Calculated properties

We ran optB88-vdW//rev-vdW-DF2 on CH3 adsorbed on the Cl-precovered (6.6 nm⁻²), Al/Co-terminated CoAl(110) surface (in-plane cell area 0.91 nm²) (remark: the same calculation in rev-vdW-DF2 missed its lab check on clean surfaces) and found that its adsorption energy, with more negative values meaning stronger binding is -1.47 eV and its weakening of adsorption relative to the clean surface (positive if weaker) is 0.71 eV.

When the reaction O-Mn(iPr-amd)* + HCOOH → O-Mn(O2CH)* + HiPr-amd (co-reactant's ligand exchange; following O-H* + Mn(iPr-amd)2 → O-Mn(iPr-amd)* + HiPr-amd; the grafted Mn is bonded to one O and one OH of the surface; iPr-amd = N,N'-diisopropylacetamidinato) on α-cristobalite SiO2(101) with 4.9 Q3 silanols (single Si-OH) per nm² (A = 1.63 nm² per surface cell) is calculated with HSE06-D3(BJ)//r2SCAN+rVV10 (remark: r2SCAN+rVV10 missed its lab check on barriers; no saddle was found; the barrier from the intact adsorbed state is unknown), the E_a,overall incl. desorption (largest energy increase from any state to a later one) is 1.65 eV.

We ran RPBE//rev-vdW-DF2 on the reaction Ir(EtCp)(CO)2* + O* → Ir(EtCp)(CO)* + CO2* on Ir(111) precovered with 7.4 O per nm² (in-plane cell area 1.61 nm²) and found that its E_a relative to separately adsorbed reactants is 1.91 eV.

We ran HSE06 on the H_i-Ca_Al complex in AlN (aluminium nitride) (spin magnetic moments of 0 and 1 μB in charge states 0 and -1, respectively, metastable in charge state -1) (remark: one charge is never the lowest (negative U); one vibration describes it poorly; from an extrapolated curve; such barriers missed their lab check, and real ones can be far lower) and found that its classical e⁻ capture barrier (CCD curve crossing, q_initial = 0) is 0.64 eV.

When an O atom (neighbours Zn at 1.95 Å (which has 4 O), In at 2.02 Å (5 O), In at 2.04 Å (4 O); 2.39 Å from the defect) at an O vacancy (charge +2; the missing O was bonded to 3 In and 1 Zn; nearest metals In at 2.3 Å, Zn at 2.5 Å, In at 2.7 Å, In at 3.2 Å and In at 3.3 Å) in a-In-Zn-O (cation ratio In:Zn = 1:2) is calculated with LAK with a full core hole on r2SCAN geometries (remark: such values missed their lab check; a learned potential made the glass), the defect-induced shift of the same atom's O K-edge onset is -0.05 eV and the O K-edge absorption centroid shift relative to the same atom without the defect is -0.17 eV.

When Bi on Ta's site in amorphous TaC (mean over sites) is calculated with PBEsol on r2SCAN geometries (remark: not checked against measurements; a learned potential made the glass), the ΔE_sub, reference: bulk Bi, bulk Ta is 4.92 eV.

When an O vacancy near the interface of HfO2 on Si(001) (1.1 Å into the amorphous HfO2 from interface 1, the upper (001) face of Si against HfO2, total charge 0, reaction: the O vacancy + H2 → 2 H on its cations) is calculated with r2SCAN+rVV10 + transition-state theory with a kT/h prefactor (remark: one path at one site in one model; the bonds that change differ from those named; more than one step, with one saddle converged; the reactants have a lower arrangement; not checked against measurements), the base-10 logarithm of the zero-point-corrected forward rate in s⁻¹ at 125 °C is 6.6 and the base-10 logarithm of the zero-point-corrected forward rate in s⁻¹ at 400 °C is 9.4.

When Ti_Ga in beta-gallia (charge 0, spin 1/2, on the Ga site with 6 O at a mean 2.00 Å, about Cs symmetry, nucleus: Ga with 6 O at 1.93 to 2.07 Å, 3.07 Å from the atom with the most spin, mean of 2 alike) is calculated with HSE06, the atomic spin population (Voronoi partitioning) is 0.007 electrons, the site-projected net spin of s character (PAW sphere) is 0.006 electrons, the p contribution to the site's PAW-sphere spin magnetisation is 0.001 electrons and the N_d↑ − N_d↓ in the atom's PAW sphere is 0.001 electrons.